amorphous indium gallium zinc oxide with an atomic ratio of In:Ga:Zn = 1:3:6, O atom (neighbours Ga at 1.89 Å (which has 4 O), Zn at 2.00 Å (4 O), In at 2.15 Å (5 O), Zn at 2.16 Å (3 O); 2.4 Å from the defect) at an O vacancy (charge 0; the missing O was bonded to 1 Ga and 3 Zn; nearest metals Zn at 1.5 Å, Ga at 2.2 Å, Zn at 2.4 Å, Zn at 2.6 Å and Ga at 3.1 Å) by r2SCAN meta-GGA (remark: such values missed their lab check; a learned potential made the glass; it may ionize in a larger cell) => ¹⁷O NMR quadrupolar coupling parameter C_Q -2.60 MHz, electric-field-gradient (EFG) asymmetry η 0.65
non-crystalline In-Ga oxide of metal composition In:Ga = 3:1, O atom (bonded to 4 In; 3.90 Å from the defect) at an O vacancy (charge +2; the missing O was bonded to 4 In; nearest metals In at 2.5 Å, In at 2.6 Å, In at 2.7 Å, In at 2.8 Å and Ga at 2.9 Å) by LAK on r2SCAN geometries (remark: such values missed their lab check; a learned potential made the glass) => ¹⁷O NMR quadrupolar coupling parameter C_Q 2.46 MHz
amorphous indium gallium zinc oxide with an atomic ratio of In:Ga:Zn = 1:1:4, O atom (of a hydroxyl; neighbours Zn at 2.04 Å (which has 5 O), Zn at 2.04 Å (4 O), Zn at 2.09 Å (4 O); H at 1.002 Å; 1.0 Å from the defect) at interstitial H (charge -1; as a hydroxyl; nearest metals Zn at 2.3 Å, Zn at 2.5 Å, Zn at 2.5 Å, Zn at 2.6 Å and Ga at 2.9 Å) by HSE06 on r2SCAN geometries (remark: such values missed their lab check; a learned potential made the glass; it may ionize in a larger cell; metals trap two of the electrons, and in HSE06 such forms are almost never as stable as charge +1; includes a lasting rearrangement of the glass; the sign means little, as η is near 1) => ¹⁷O NMR quadrupolar coupling parameter C_Q 3.86 MHz, electric-field-gradient (EFG) asymmetry η 0.92
amorphous indium gallium zinc oxide with an atomic ratio of In:Ga:Zn = 3:1:1, O atom (bonded to 2 In and 2 Zn; 3.07 Å from the defect) at interstitial H (charge -1; as a hydroxyl; nearest metals In at 2.3 Å, Zn at 2.3 Å, Zn at 2.6 Å, In at 2.7 Å and In at 2.8 Å) by HSE06 on r2SCAN geometries (remark: such values missed their lab check; a learned potential made the glass; it may ionize in a larger cell; metals trap two of the electrons, and in HSE06 such forms are almost never as stable as charge +1) => ¹⁷O NMR quadrupolar coupling parameter C_Q 4.42 MHz
amorphous In-Zn oxide (In:Zn = 5:1), O atom (bonded to 3 In; 2.71 Å from the defect) at an O vacancy with one H 2.1 Å away (charge -1; as H on metal; the missing O was bonded to 3 In; the metals nearest to the vacant site are In at 1.7 Å, In at 1.8 Å, In at 2.2 Å, In at 3.6 Å and In at 3.9 Å) by HSE06 on r2SCAN geometries (remark: such values missed their lab check; a learned potential made the glass; the structure isn't a minimum in HSE06; metals trap two of the electrons, and in HSE06 such forms are almost never as stable as charge +1) => ¹⁷O NMR quadrupolar coupling parameter C_Q -4.12 MHz
amorphous Ga-Zn oxide (Ga:Zn = 5:1), O atom (bonded to 2 Ga; 2.83 Å from the defect) at interstitial H (charge -1; as H on metal; nearest metals Ga at 1.5 Å, Ga at 2.7 Å, Ga at 2.8 Å, Ga at 3.2 Å and Zn at 3.4 Å) by HSE06 on r2SCAN geometries (remark: such values missed their lab check; a learned potential made the glass; usually not the lowest form at this charge) => ¹⁷O NMR quadrupolar coupling parameter C_Q 5.37 MHz
amorphous indium gallium zinc oxide with an atomic ratio of In:Ga:Zn = 2:1:1, O atom (bonded to 3 In and 1 Zn; to 4 In without the defect; 2.43 Å from the defect) at an O vacancy holding two H (charge 0; as two H on metals; the missing O was bonded to 3 In; nearest metals In at 1.9 Å, In at 2.1 Å, In at 2.3 Å, In at 3.1 Å and Ga at 3.4 Å) by HSE06 on r2SCAN geometries (remark: such values missed their lab check; a learned potential made the glass) => ¹⁷O NMR quadrupolar coupling parameter C_Q 4.92 MHz
amorphous In-Ga-Zn oxide (In:Ga:Zn = 2:1:2), O atom (bonded to 4 Zn; 3.50 Å from the defect) at an O vacancy holding one H (charge +1; as H on metal; the missing O was bonded to 1 Ga and 3 Zn; nearest metals Zn at 2.0 Å, Zn at 2.2 Å, Ga at 2.3 Å, Zn at 2.7 Å and Zn at 3.3 Å) by r2SCAN meta-GGA (remark: such values missed their lab check; a learned potential made the glass) => ¹⁷O NMR quadrupolar coupling parameter C_Q -2.06 MHz, electric-field-gradient (EFG) asymmetry η 0.40
non-crystalline In-Ga oxide of metal composition In:Ga = 1:5, O atom (bonded to 1 In and 2 Ga; to 1 In and 3 Ga without the defect; 2.46 Å from the defect) at an O vacancy (charge +2; the missing O was bonded to 1 In and 2 Ga; nearest metals Ga at 2.5 Å, In at 2.7 Å, In at 3.4 Å, Ga at 3.6 Å and Ga at 3.7 Å) by HSE06 on r2SCAN geometries (remark: such values missed their lab check; a learned potential made the glass; includes a lasting rearrangement of the glass) => ¹⁷O NMR quadrupolar coupling parameter C_Q 5.26 MHz
non-crystalline In-Zn oxide of metal composition In:Zn = 2:1, O atom (bonded to 4 In at 2.12 to 2.38 Å), defect-free, quenched sample 4 by r2SCAN meta-GGA (remark: such values missed their lab check; a learned potential made the glass) => ¹⁷O NMR quadrupolar coupling parameter C_Q -1.83 MHz, electric-field-gradient (EFG) asymmetry η 0.88
non-crystalline In-Ga oxide of metal composition In:Ga = 2:1, O atom (bonded to 4 In; to 3 In without the defect; 3.16 Å from the defect) at interstitial H (charge -1; as a hydroxyl; nearest metals Ga at 2.4 Å, In at 2.5 Å, In at 2.6 Å, In at 2.6 Å and In at 2.9 Å) by HSE06 on r2SCAN geometries (remark: such values missed their lab check; a learned potential made the glass; it may ionize in a larger cell; metals trap two of the electrons, and in HSE06 such forms are almost never as stable as charge +1) => ¹⁷O NMR quadrupolar coupling parameter C_Q -2.62 MHz
amorphous In-Zn oxide (In:Zn = 1:5), O atom (bonded to 2 In and 1 Zn; 3.88 Å from the defect) at interstitial H (charge -1; as H on metal; nearest metals Zn at 1.7 Å, Zn at 1.7 Å, Zn at 2.9 Å, Zn at 3.1 Å and Zn at 3.2 Å) by r2SCAN meta-GGA (remark: such values missed their lab check; a learned potential made the glass; usually not the lowest form at this charge) => ¹⁷O NMR quadrupolar coupling parameter C_Q 4.34 MHz, electric-field-gradient (EFG) asymmetry η 0.79